DFT (LDA) run on trigonal CV2 (P-3m1), biaxial ε_∥ = -2%, (11-20) plane finished: density of states within about 0.2 eV of the Fermi level = 0.579 states/eV per atom, mean Fermi velocity = 2.192 10⁵ m/s, energy relative to the unstrained cell = 14.16 meV/atom, mean in-plane stress, positive in tension = -11.21 GPa
TPSS run on tetragonal CaPtGa6 (P4/mmm), biaxial ε_∥ = +1%, (001) plane finished: density of states within about 0.2 eV of the Fermi level = 0.277 states/eV per atom
OFR2 run on trigonal HgSiSe (P3m1) finished: density of states within about 0.2 eV of the Fermi level = 0.281 states/eV per atom, mean Fermi velocity = 7.387 10⁵ m/s
DFT (LDA) run on Ba2TiSnS6 (P4mm), -2.4% biaxial strain in the (001) plane, other dimensions held (remark: doubtful: it relaxed to a cell whose proportions differ from the given one's by over 8%) finished: density of states within about 0.2 eV of the Fermi level = 0.260 states/eV per atom, energy relative to the unstrained cell = 14.39 meV/atom, mean in-plane stress, positive in tension = -4.422 GPa
optB88-vdW run on orthorhombic Sc3HfN4 (Cmmm), -3% uniaxial deformation along [001], cell otherwise fixed finished: density of states within about 0.2 eV of the Fermi level = 0.142 states/eV per atom
DFT-r2SCAN run on tetragonal SiNbO4 (I-4m2) finished: density of states within about 0.2 eV of the Fermi level = 0.550 states/eV per atom
optB86b-vdW run on tetragonal La2Pd4Al3Si (P-4m2), +2.4% biaxial (100) strain at constant perpendicular cell length (remark: doubtful) finished: density of states within about 0.2 eV of the Fermi level = 0.632 states/eV per atom
DFT-PBEsol run on trigonal In2Ga2N3As (P3m1) finished: density of states within about 0.2 eV of the Fermi level = 0.097 states/eV per atom
DFT-PBEsol run on trigonal Co2Ga2Ge (P-3m1), biaxial ε_∥ = +1%, (0001) plane finished: density of states within about 0.2 eV of the Fermi level = 0.691 states/eV per atom, energy relative to the unstrained cell = 2.618 meV/atom, mean in-plane stress, positive in tension = 3.224 GPa
vdW-DF3-opt1 run on hexagonal Y3CuAg2Sn3 (P-62m) finished: density of states within about 0.2 eV of the Fermi level = 0.633 states/eV per atom
DFT-PBEsol run on orthorhombic NbCu2 (Immm) finished: density of states within about 0.2 eV of the Fermi level = 0.461 states/eV per atom, mean Fermi velocity = 4.558 10⁵ m/s
DFT-PBEsol run on L12 PtNi3 (Pm-3m), +3.6% shear strain between [110] and [001] finished: density of states within about 0.2 eV of the Fermi level = 1.634 states/eV per atom, mean Fermi velocity = 2.487 10⁵ m/s, spin polarisation near the Fermi level = -60.94 %, largest spin moment on one atom = 0.678 μB, energy relative to the unstrained cell = 6.695 meV/atom, shear stress = 5.141 GPa
DFT-r2SCAN run on tetragonal Mn2CoInN (P4/mmm) finished: density of states within about 0.2 eV of the Fermi level = 0.716 states/eV per atom, spin polarisation near the Fermi level = -62.63 %, largest spin moment on one atom = 2.977 μB
PBEsol+U+SOC run on tetragonal Y2ZrO2 (I4/mmm), lattice fixed to that of La2ZrO2 finished: density of states within about 0.2 eV of the Fermi level = 1.064 states/eV per atom
DFT-PBEsol run on orthorhombic Fe2PtNi5 (Cmmm), biaxial ε_∥ = +0.5%, (001) plane finished: density of states within about 0.2 eV of the Fermi level = 0.794 states/eV per atom, spin polarisation near the Fermi level = -59.59 %, largest spin moment on one atom = 2.906 μB, energy relative to the unstrained cell = 0.434 meV/atom, mean in-plane stress, positive in tension = 1.303 GPa
DFT (LDA) run on hexagonal HgSe (P6_3/mmc) (remark: doubtful) finished: density of states within about 0.2 eV of the Fermi level = 0.343 states/eV per atom